With HSE06-D3(BJ) on r²SCAN+rVV10 geometries, we obtain for one H₂O molecule on free-standing monolayer h-BN with a four-atom pore (one N and its three nearest neighbours) whose 6 edge atoms are each terminated by one H (physisorbed configuration) a calculated band gap at Γ for a periodic sheet of 74 atoms of 5.32 eV.